## clean W(110) surface, Mo(CO)6 adsorbed on a full inhibitor layer of 3-hexyne (bound by hexyne → C6H9* + ½ H2; 3.4 per nm²), A = 1.48 nm² per cell
optB88-vdW//r2SCAN+rVV10 results
remark: not checked against measurements
molecular adsorption energy (negative if bound): -0.54 eV

## amorphous Al2O3 with 7.2 OH per nm², pentanenitrile adsorbed, 1.11 nm² cell
ωB97M-V//r2SCAN+rVV10 results
remark: not checked against measurements; one patch of a glass that a learned potential made; the slab has a lower form
molecular adsorption energy (negative if bound): -1.19 eV

## a-SiO2 (4.1 OH/nm²), RuO4 adsorbed on a full inhibitor layer of butyl(dimethylamino)dimethylsilane (bound by SiMe2(nBu)(NMe2) + H* → SiC6H15* + C2H7N; 2.1 per nm²), less one molecule per cell,, A = 1.45 nm² per cell
rev-vdW-DF2//r2SCAN+rVV10 results
remark: not checked against measurements; one patch of a glass that a learned potential made; the slab has a lower form
molecular adsorption energy (negative if bound): -0.39 eV

## OH- and NH-terminated β-Si3N4(0001) (6.0 OH/nm², 6.0 NH/nm²), dimethylbis(methylcyclopentadienyl)hafnium adsorbed, A = 1.50 nm² per cell
ωB97M-V//r2SCAN+rVV10 results
remark: not checked against measurements; the slab has a lower form
molecular adsorption energy (negative if bound): -0.90 eV